Computed values

[r2SCAN+U] NiCrO3 (#2): net magnetic moment = 0.00 μB/atom
[r2SCAN] YNi3Be2 (#191): absorption of a small sphere in water (400 to 700 nm) = 23 μm²/μm³, absorption of a small sphere in water (700 to 1350 nm) = 3.6 μm²/μm³
[r2SCAN] NaCa3OsO6 (#167): largest spin moment within a sphere = 1.34 μB, mean spin splitting in the top 1 eV of filled states = 0.008 eV, mean spin splitting in the bottom 1 eV of empty states = 0.010 eV, best other order less best altermagnet = 15 meV per magnetic atom
[r2SCAN] NaTl2IrF6 (#225): field gradient Vzz (Na) = 0.00 ×10²¹ V/m², field gradient Vzz (Tl) = 0.00 ×10²¹ V/m², field gradient Vzz (Ir) = 0.00 ×10²¹ V/m², field gradient Vzz (F) = 14.1 ×10²¹ V/m², field gradient's asymmetry (F) = 0.00
[r2SCAN] CaPdAl3 (I4mm): mean Bader charge (Ca) = 1.39 e, mean Bader charge (Pd) = -2.80 e, mean Bader charge (Al) = 0.47 e
[r2SCAN+rVV10] HgSb2Se4 (#12): mean Bader charge (Hg) = 0.41 e, mean Bader charge (Sb) = 1.03 e, mean Bader charge (Se) = -0.62 e
[r2SCAN] Ag2InGaO4 (#164): electrons per atom (filled shells, Ga 4s) = 0.6, band centre from the valence band top (filled shells, Ga 4s) = -6.34 eV, electrons per atom (filled shells, Ga 4p) = 0.8, band centre from the valence band top (filled shells, Ga 4p) = -4.25 eV, electrons per atom (filled shells, O 2p) = 5.0, band centre from the valence band top (filled shells, O 2p) = -3.35 eV
[r2SCAN] Nb3Mo5 (#44): interband ε2 (0.5 eV) = 77, interband ε2 (0.75 eV) = 47, interband ε2 (1 eV) = 39, interband ε2 (1.25 eV) = 37, interband ε2 (1.5 eV) = 33, interband ε2 (2 eV) = 28
[r2SCAN] NbVIr2Ge2 (#6): elastic constant (C11) = 319 GPa, elastic constant (C12) = 127 GPa, elastic constant (C13) = 165 GPa, elastic constant (C22) = 321 GPa, elastic constant (C23) = 164 GPa, elastic constant (C33) = 282 GPa
[r2SCAN+rVV10] FrBrCl (I4/mmm): nearest neighbours (Br–Br) = 2.45 Å, nearest neighbours (Br–Cl) = 2.82 Å, nearest neighbours (Fr–Cl) = 3.46 Å
[r2SCAN] Rh3Zn3Ga (#65): field gradient Vzz (Ga) = 6.44 ×10²¹ V/m², field gradient's asymmetry (Ga) = 0.78, quadrupole coupling size (Ga) = 26.6 MHz, highest NQR line (Ga) = 14.6 MHz
[r2SCAN+rVV10] Rb8As2Se (#71): electron mass (along a) = 0.20 m_e, electron mass (along c) = 0.22 m_e, electron mass (along b) = 0.23 m_e
[HSE06] C15H12ClNO2 (#5): calculated band gap = 4.70 eV
[r2SCAN] RuIrO4 (Cmmm): mean Bader basin volume (Ru) = 10.8 Å³, mean Bader basin volume (Ir) = 12.0 Å³, mean Bader basin volume (O) = 10.1 Å³
[r2SCAN] Sc3AgGa (#63): log moment slope with log volume = -0.27, hydrostatic bulk modulus = 78.0 GPa
[r2SCAN+U] BaCaWF7 (#14): nearest neighbours (W–F) = 2.06 Å, nearest neighbours (Ca–F) = 2.21 Å, nearest neighbours (Ba–F) = 2.59 Å
[r2SCAN] Pd2PtZn2 (#65): mean Bader basin volume (Pd) = 17.4 Å³, mean Bader basin volume (Pt) = 18.1 Å³, mean Bader basin volume (Zn) = 10.2 Å³
[r2SCAN] ScZnSi (P63/mmc): reflectance (450 nm) = 50 %, reflectance (550 nm) = 52 %, reflectance (633 nm) = 53 %, reflectance (650 nm) = 54 %
[r2SCAN shifted to the HSE06 gap] Rb3Sc2CrS6 (C2/m): refractive index at long wavelengths = 2.33, electronic permittivity = 5.43, refractive index at 589 nm = 2.51, birefringence at long wavelengths = 0.160, birefringence at 589 nm = 0.244, Abbe number = 7.8
[r2SCAN] Y2NiSn6 (#65): absorption of a small sphere in water (400 to 700 nm) = 13 μm²/μm³, absorption of a small sphere in water (700 to 1350 nm) = 4.3 μm²/μm³
[HSE06] K3Pm3US8 (R-3m) (remark: 4f levels left out): calculated least direct gap = 2.64 eV
[r2SCAN] Ag2Ta2(P2O7)3 (#176): field gradient Vzz (Ta) = 1.99 ×10²¹ V/m², field gradient's asymmetry (Ta) = 0.00, quadrupole coupling size (Ta) = 152 MHz, highest NQR line (Ta) = 32.6 MHz, field gradient Vzz (P) = -5.44 ×10²¹ V/m², field gradient's asymmetry (P) = 0.59
[r2SCAN] PbGe2O6 (#162): electrons per atom (filled shells, Ge 4p) = 0.9, band centre from the valence band top (filled shells, Ge 4p) = -4.23 eV, electrons per atom (filled shells, O 2p) = 4.9, band centre from the valence band top (filled shells, O 2p) = -2.43 eV
[HSE06] K2PdTeS (Imm2): calculated least direct gap = 2.31 eV, calculated band gap with spin-orbit coupling = 1.35 eV, calculated least direct gap with spin-orbit coupling = 2.18 eV
[r2SCAN] Cs3O(NO2) (#108): field gradient Vzz (N) = -11.4 ×10²¹ V/m², field gradient's asymmetry (N) = 0.27, quadrupole coupling size (N) = 5.64 MHz, highest NQR line (N) = 4.61 MHz
[r2SCAN+rVV10] Sr2YZrAs4 (P2/m): states at the Fermi level = 0.35 per eV per atom
[r2SCAN] Nb2RhIr9 (#123): reflectance (450 nm) = 64 %, reflectance (550 nm) = 66 %, reflectance (633 nm) = 66 %, reflectance (650 nm) = 65 %
[r2SCAN] Pd2Ge (#62): field gradient Vzz (Ge) = -4.13 ×10²¹ V/m², field gradient's asymmetry (Ge) = 0.22, quadrupole coupling size (Ge) = 19.6 MHz, highest NQR line (Ge) = 3.25 MHz
[r2SCAN] Zr6CrAl2 (#189): elastic constant (C11) = 165 GPa, elastic constant (C12) = 57.4 GPa, elastic constant (C13) = 68.1 GPa, elastic constant (C33) = 117 GPa, elastic constant (C44) = 50.6 GPa
[r2SCAN] BaZnF4 (#36): elastic constant (C11) = 139 GPa, elastic constant (C12) = 44.5 GPa, elastic constant (C13) = 67.0 GPa, elastic constant (C22) = 76.7 GPa, elastic constant (C23) = 35.1 GPa, elastic constant (C33) = 85.0 GPa
[r2SCAN] SrMgO2 (#62): elastic constant (C44) = 62.7 GPa, elastic constant (C55) = 15.8 GPa, elastic constant (C66) = 61.7 GPa
[r2SCAN] CaRu(PO4)2 (#12): mean electron effective mass = 14.00 m_e